Computed values

- W2CoPt [Pmmm, orthorhombic], constrained to the W2IrPt lattice: r²SCAN magnetic moment per atom 0.30 μ_B/atom
- Co3AlCu3 [Imm2, orthorhombic]: v2-sregTM magnetic moment per atom 0.68 μ_B/atom
- C4H12Br4FeP [F-43m, cubic], ε_biax = +2% in the (001) plane, all other strains zero: r2SCAN+rVV10 magnetic moment per atom 0.23 μ_B/atom
- ZrMnZn3Hg [R3m, rhombohedral], +2.4% [0001] uniaxial strain, lateral dimensions fixed: r²SCAN magnetic moment per atom 0.35 μ_B/atom
- FePd2PtNi4 [Pmmm]: optB86b-vdW magnetic moment per atom 0.79 μ_B/atom
- CoNiInSb [Pmma, orthorhombic], -3% (100) biaxial strain: DFT-LDA magnetic moment per atom 0.00 μ_B/atom
- FeZrF6 [Fm-3m, cubic]: GGA-PBEsol magnetic moment per atom 0.50 μ_B/atom
- BaCaCo2O8 [C2, monoclinic], constrained to the BaCaIr2O8 lattice: HSE magnetic moment per atom 0.17 μ_B/atom
- holmium monoselenide (HoSe) [I4/mmm, tetragonal], +3% [100] uniaxial strain, lateral dimensions fixed: GGA-PBEsol magnetic moment per atom 0.00 μ_B/atom
- KBe3MnF9 [P-6c2, hexagonal]: r²SCAN magnetic moment per atom 0.36 μ_B/atom
- Ni2CoSn [F-43m, cubic]: rev-vdW-DF2 magnetic moment per atom 0.19 μ_B/atom
- AuCu3-type PuAl3, +3% (001) biaxial strain: HSE magnetic moment per atom 0.00 μ_B/atom
- Cr3FeS4 [I-42m, tetragonal]: optB88-vdW+SOC (remark: doubtful) magnetic moment per atom 0.99 μ_B/atom
- CoGa2O6 [Pnnm, orthorhombic]: HSE magnetic moment per atom 0.33 μ_B/atom
- BaFe4O7 [P63/m], +2.25% uniaxial strain along [1-100], other dimensions held: HSE12 (remark: not the ground state) magnetic moment per atom 1.67 μ_B/atom
- Nb2FeIr [P4/mmm, tetragonal]: GGA-PBEsol (remark: doubtful) magnetic moment per atom 0.28 μ_B/atom
- MnFeAu4Pd3 [P-1, triclinic], P-1 atomic arrangement with 67% mixed pairs: r²SCAN magnetic moment per atom 0.91 μ_B/atom
- RaMoF6 [R-3m, rhombohedral], +2% (11-20) biaxial strain: HSE magnetic moment per atom 0.25 μ_B/atom
- FeCo3 [Pm-3m]: GGA-PBEsol (remark: doubtful) magnetic moment per atom 1.86 μ_B/atom
- Fe2PtAu3Ir2 [Pmmm, orthorhombic], +1.6% (010) biaxial strain: r²SCAN magnetic moment per atom 1.13 μ_B/atom
- Ir3Co4Rh [P4mm, tetragonal]: r²SCAN magnetic moment per atom 1.14 μ_B/atom
- Fe3N [P6322], spins parallel: WC magnetic moment per atom 1.47 μ_B/atom; vs measured: Fe3N (P6322): saturation moment per atom = 1.51 μB (average per Fe atom)
- KFeTa2O6 [Fm-3m, cubic]: r²SCAN (remark: not the ground state; doubtful: the run may have ended in a false, metastable or unconverged electronic or spin state) magnetic moment per atom 0.33 μ_B/atom
- Ca3GdNP2 [Immm]: HSE magnetic moment per atom 1.00 μ_B/atom